First-principles data

We ran r²SCAN+rVV10 on a shorted MIM capacitor with a wurtzite Al0.67Sc0.33N(0001) dielectric and Pt(111) electrodes (8 cation planes thick, ordered alloy with zigzag chains of the rarer cation, at +1% biaxial strain, fcc Pt strained to fit the film, abrupt single-domain model, at the interface that the polarization points away from) (remark: not checked against measurements) and found that its surface density of contacts between the film's Al and the electrode's Pt is 21.3 per nm², its length of the shortest contact between aluminum in the film and platinum in the electrode is 3.01 angstrom and its average Al(film)–Pt(electrode) contact distance is 3.04 angstrom.
When a shorted capacitor of wurtzite Al0.86Sc0.14N (0001) between Pt(111) electrodes (8 cation planes thick, ordered alloy with zigzag chains of the rarer cation, fcc Pt strained to fit the film, abrupt single-domain model, at the interface that the polarization points away from) is calculated with r²SCAN+rVV10 (remark: not checked against measurements), the surface density of contacts between the film's Al and the electrode's Pt is 9.9 per nm², the length of the shortest contact between aluminum in the film and platinum in the electrode is 2.81 angstrom and the average Al(film)–Pt(electrode) contact distance is 2.84 angstrom.
We ran r²SCAN+rVV10 on a shorted MIM capacitor with a wurtzite AlN(0001) dielectric and Pt(111) electrodes (6 cation planes thick, fcc Pt strained to fit the film, abrupt single-domain model, at the interface that the polarization points toward) (remark: not checked against measurements; an electrode reconstructed) and found that its surface density of contacts between the film's Al and the electrode's Pt is 24.0 per nm², its length of the shortest contact between aluminum in the film and platinum in the electrode is 2.53 angstrom and its average Al(film)–Pt(electrode) contact distance is 2.72 angstrom.